Computed values

ZrMoGe (Pnma) was studied in TM (remark: doubtful: it includes the strain energy of another functional's geometry), where its E_f equals -0.72 eV per atom.